[PBEsol] SrCrO4 (P21/c), (001) surface, 6.9 Å film (remark: doubtful): ionization energy = 7.41 eV
[r2SCAN] hexagonal Zr6FeS2 (P-62m): mean atomic volume = 18.3 Å^3/atom
[PBE] monoclinic Ag4GeCS6 (Cm): mean atomic volume = 24.3 Å^3/atom
[PBEsol] tetragonal ScInAl2N4 (I-4), neutral vacancy on the N sublattice (VN), 32 atoms per supercell, pure elements as reference: energy of formation = 3.68 eV
[optB88-vdW] trigonal Hf2S2SeTe (P3m1), Lu substitutional on Hf (LuHf) (6-fold site), on 1 of 8 sublattice sites: average DOS within approximately ±0.4 eV of the Fermi level = 0.218 states/eV per atom
[optB88-vdW] trigonal NbWS3Se (P3m1), P substitutional on S (PS) (site 2 of 3), on 1 of 12 sublattice sites (remark: doubtful): average DOS within approximately ±0.4 eV of the Fermi level = 0.480 states/eV per atom
[r2SCAN] zinc-blende GaN (F-43m), (110)-oriented surface, t_film = 9.5 Å: electron affinity (EA) = 3.97 eV; vs measured: GaN (P63mc): electron affinity 4.06 eV (approximate)
[r2SCAN] GaAl7N8 (Pm), neutral N vacancy (site 1 of 8), 32-atom cell, from the pure elements (remark: doubtful: it includes the strain energy of another functional's geometry): energy of formation = 6.86 eV
[PBEsol] rhombohedral InGaSbAs (R3m), (11-20)-oriented surface, t_film = 6.5 Å: γ_surf = 0.57 J m⁻²
[PBE] CrCS (Pmn21), (100) surface, 7.2 Å film (remark: doubtful: it includes the strain energy of another functional's geometry): γ_surf = 0.63 J m⁻²
[r2SCAN] hR6-CaSi2, As substitutional on Si (AsSi) (site 1 of 2), on 1 of 16 sublattice sites: average DOS within approximately ±0.4 eV of the Fermi level = 0.185 states/eV per atom
[PBE] tetragonal Ag2NiSn (P4/nmm), neutral vacancy on the Ag sublattice (VAg) (13-fold site), 32 atoms per supercell, pure elements as reference (remark: doubtful: it includes the strain energy of another functional's geometry): energy of formation = 0.14 eV
[PBE] orthorhombic Ti2N2O (Cmc2_1), (010)-oriented surface, t_film = 9.1 Å: electron affinity (EA) = 2.77 eV
[PBEsol+U+D3(BJ)] MgZn2O3 (Pmm2), neutral Zn vacancy (site 1 of 3), 24-atom cell: total spin moment ms of the cell = 2 μB, maximum local spin moment = 0.361 μB
[PBE] tetragonal MoCoNiCu (I-4m2), (100)-oriented surface, t_film = 5.4 Å: average DOS within approximately ±0.2 eV of the Fermi level = 1.358 states/eV per atom
[PBEsol] rutile VO2 (P42/mnm), (100) surface, 6.9 Å film (remark: doubtful): average DOS within approximately ±0.2 eV of the Fermi level = 0.863 states/eV per atom
[MACE-MPA-0 (machine-learned potential)] SnS2 (I-42d), (110) surface, 8.7 Å film: γ_surf = 0.43 J m⁻²
[PBEsol] trigonal GaAlAs2 (P3m1), neutral vacancy on the Al sublattice (VAl) (site 2 of 3), supercell size: 48 atoms (remark: doubtful: the moment doesn't fit the electron count, so bands are partly filled on this k-mesh): total spin moment ms of the cell = 0.664 μB, maximum local spin moment = 0.100 μB
[PBEsol] cubic Mg3Ru2 (P4_132): ΔEf = -0.09 eV per atom
[PBE] ZnGeN2 (R3m), (11-20) surface, 8.1 Å film: average nearest-neighbor distance = 1.864 Å, film thickness t from the outermost nuclear positions = 7.012 Å, shortest interatomic contact = 1.755 Å
[PBE+D3(BJ)] trigonal ZrSeTe (P3m1), neutral vacancy on the Zr sublattice (VZr), supercell size: 27 atoms: average DOS within approximately ±0.4 eV of the Fermi level = 0.376 states/eV per atom
[r2SCAN] Nb3Sb (Pm-3n): ΔEf = -0.36 eV per atom
[LDA] monoclinic P2Se3 (P2_1/c), ultrathin sheet, layer count 3: ionization energy = 5.18 eV
[PW91] tetragonal LaAu2Si2 (I4/mmm), (100)-oriented surface, t_film = 6.6 Å (remark: doubtful: it includes the strain energy of another functional's geometry): γ_surf = 1.06 J m⁻²
[PBEsol] cubic Ni2MnIn (Fm-3m), (110)-oriented surface, t_film = 6.3 Å: average DOS within approximately ±0.2 eV of the Fermi level = 0.658 states/eV per atom, spin polarisation of the electronic states near the Fermi level = -19.49 %, maximum local spin moment = 3.619 μB
[LDA] cubic CaTiO3 (Pm-3m): lattice constant a = 3.808 Å, theoretical density = 4.090 g/cm³, average nearest-neighbor distance = 2.061 Å, average bond length from Ca to its 12 closest atoms = 2.692 Å; vs measured: a = 3.81 Å (perovskite (E2_1), indexed as cubic perovskite type); CaTiO3 (perovskite, orthorhombic, Pnma): density 4.01 g/cm³
[HSE06] Bi2AsSb3Se4Te5, ultrathin sheet: calculated bandgap = 0.94 eV
[PBE] IrCu2Al3 (Cmmm), (100) surface, 8.4 Å film: average DOS within approximately ±0.2 eV of the Fermi level = 0.271 states/eV per atom
[PBE] tetragonal MnZnS2 (P4/mmm): average DOS within approximately ±0.4 eV of the Fermi level = 0.231 states/eV per atom, spin polarisation of the electronic states near the Fermi level = 15.26 %, highest zone-center phonon frequency of the computed cell = 285.7 1/cm, maximum local spin moment = 4.433 μB, alloy formation enthalpy from the Fm-3m parent compounds MnS and ZnS = -9.345 meV per atom
[r2SCAN] orthorhombic Ga2AlAs3 (Imm2), (010)-oriented surface, t_film = 12.1 Å: electron affinity (EA) = 4.15 eV
[HSE06] CrPtSe4, ultrathin sheet: total magnetic moment per atom = 0.48 μB per atom
[LDA] trigonal TaMoN2 (P-3m1), neutral Ta-on-Mo antisite defect (TaMo), supercell size: 36 atoms: mean outward NN displacement Δr around the defect = -0.001 Å, largest atomic shift in the host crystal = 0.033 Å